Computed values

[DFT (r2SCAN)] hexagonal Y2PtAl3 in #194: imaginary part of the interband dielectric function at 3 eV = 13, imaginary part of the interband dielectric function at 5 eV = 9.1
[r2SCAN with spin–orbit coupling] orthorhombic Ba3GaSb3 in #62: band gap E_g including spin-orbit coupling (r2SCAN) = 0.41 eV